We ran DFT-PBEsol on AgAlSSe (I212121) and found that its Debye temperature ΘD from the average sound velocity is 199.8 K.
We ran DFT (LDA) on As2K2PbSn (P3m1) and found that its Debye temperature ΘD from the average sound velocity is 201.3 K.
We ran DFT-PBEsol on YLu2TaO7 (Cmcm) and found that its Debye temperature ΘD from the average sound velocity is 476.2 K.
We ran DFT-PBEsol on Br5Cs2ITi (I4mm) and found that its Debye temperature ΘD from the average sound velocity is 117.6 K.
When Cd5MgS3Se3 (P3m1) is calculated with DFT-PBEsol, the Debye temperature ΘD from the average sound velocity is 204.6 K.
We ran DFT-PBEsol on AlN6ScY4 (C2/m) and found that its Debye temperature ΘD from the average sound velocity is 640.7 K.
We ran DFT-PBEsol on CuGaMgY (F-43m) and found that its Debye temperature ΘD from the average sound velocity is 325.9 K.
When CGe3Si2 (P3m1) is calculated with HISS, the Debye temperature ΘD from the average sound velocity is 524.3 K.
When Ca2ZnTe3 (P-3m1) is calculated with DFT (LDA), the Debye temperature ΘD from the average sound velocity is 235.3 K.
When HfPt8Ta3 (Immm) is calculated with MACE-MPA-0 (machine-learned potential), the Debye temperature ΘD from the average sound velocity is 257.9 K.
We ran DFT-PBEsol on CsK2RbSe2 (P4mm) and found that its Debye temperature ΘD from the average sound velocity is 139.2 K.
When GeO8W3 (Immm) is calculated with PET-OMAD-S (machine-learned potential), the Debye temperature ΘD from the average sound velocity is 429.2 K.